First-principles data

* wurtzite BeO (P63mc), Fe on Be's site: DFT (r2SCAN) local moment on the Fe atom (charge +2, in its PAW sphere) 3.33 μB, local moment on the Fe atom (charge +1, in its PAW sphere) 4.02 μB, local moment on the Fe atom (charge 0, in its PAW sphere) 3.50 μB, local moment on the Fe atom (charge -1, in its PAW sphere) 2.67 μB, local moment on the Fe atom (charge -2, in its PAW sphere) 2.17 μB, local moment on the Fe atom (charge -3, in its PAW sphere) 1.34 μB